When ordered Sn₀.₅Si₀.₅C (P4̄m2, #115) (+1.5% biaxial strain in the (110) plane) is calculated with MACE-MPA-0 (machine-learned potential), the lowest ω_opt(Γ) (< 0 if imaginary) is 195.1 cm-1.
We ran LDA on ordered SnS₀.₅Se₀.₅ (Pmn2₁, #31) (+1.5% biaxial strain in the (010) plane) and found that its calculated energy gap is 0.7 eV.
When HfVCl₈ (P2, #3) is calculated with PBE+D3(BJ), the D_calc is 3.330 g/cm^3, the average nearest-neighbor distance is 2.307 angstrom, the unit-cell parameter a is 6.046 angstrom, the lattice parameter b is 7.193 angstrom, the c is 6.197 angstrom and the β angle of the conventional unit cell is 108.3 °.
We ran PBEsol on Ga₅AlN₆ (P3m1, #156) (-1.5% biaxial strain in the (0001) plane, other dimensions held) and found that its average nearest-neighbor distance is 1.912 angstrom, its shortest Al–X distance (X in the first shell) is 1.883 angstrom and its first-shell Al bond distance (max.) is 1.896 angstrom.
We ran RPBE on tungsten trisulfide (WS₃) (P4/nmm, #129) and found that its calculated energy gap is 0.0 eV.
When 4H-ZnS (P63mc) (+1.5% biaxial strain in the (0001) plane, other dimensions held) is calculated with LDA (remark: doubtful), the ΔE vs. the undeformed cell is 4.724 meV per atom.
We ran GFN1-xTB (tight binding) on Mo₃ReS₈ (Imm2, #44) (+2.4% uniaxial strain along [100]) (remark: doubtful: it relaxed to a cell whose proportions differ from the given one's by over 8%) and found that its electronic DOS in a window of about ±0.4 eV centered on the Fermi energy is 0.224 states/eV per atom, its ΔE vs. the undeformed cell is 3.571 meV per atom and its axial stress under uniaxial loading (tensile positive) is 2.622 GPa.
When MgZnO2 (P3m1) is calculated with PET-OMat-S (machine-learned potential), the mean atomic volume is 12 Å3/atom.
We ran PBE on WMoSiN (Pmm2) and found that its unit-cell parameter a is 2.811 angstrom, its lattice parameter b is 2.988 angstrom, its c is 6.166 angstrom, its D_calc is 10.32 g/cm^3, its average nearest-neighbor distance is 2.277 angstrom and its shortest Mo–X distance (X in the first shell) is 2.190 angstrom.
When Na₂NiO₂ (I4/mmm, #139) is calculated with AM05, the ΔE_f is -1.0 eV/atom.
We ran PW91+SOC on Sb (Pm-3m) (remark: doubtful) and found that its electronic DOS in a window of about ±0.2 eV centered on the Fermi energy is 0.515 states/eV per atom.
We ran SCAN on HfSi₅N₈ (Pm, #6) (remark: doubtful) and found that its electron effective mass m* is 1.39 m0.
When PbSnO₂ (R3m, #160) is calculated with PBE, the unit-cell parameter a is 3.820 angstrom, the c is 18.19 angstrom, the D_calc is 7.754 g/cm^3 and the average nearest-neighbor distance is 2.235 angstrom.
When ordered Hf₀.₂₅Zr₀.₇₅N (Cmmm, #65) (+1.6% biaxial strain in the (010) plane) is calculated with PET-OMat-S (machine-learned potential), the ΔE vs. the undeformed cell is 9.831 meV per atom and the average in-plane normal stress (+ tensile, − compressive) is 7.922 GPa.
When Pt₃CoSi₄ (P2₁/m, #11) (+1% biaxial strain in the (010) plane) is calculated with PBEsol, the electronic DOS in a window of about ±0.4 eV centered on the Fermi energy is 0.259 states/eV per atom, the ΔE vs. the undeformed cell is 2.300 meV per atom and the average in-plane normal stress (+ tensile, − compressive) is 2.586 GPa.
When tistarite (titanium(III) oxide) (+2% biaxial strain in the (10-10) plane) is calculated with LDA (remark: doubtful), the electronic DOS in a window of about ±0.2 eV centered on the Fermi energy is 0.487 states/eV per atom.